Computed values

Ba1 O4 Sr2 [No. 139] by G0W0 from r²SCAN (remark: or more) -> mh* (G0W0, heaviest direction) 50 mₑ
Mo1 O6 Y2 [No. 68], start: r²SCAN, carriers: holes by G0W0 from r²SCAN (remark: or more) -> mh* (G0W0, heaviest direction) 50 mₑ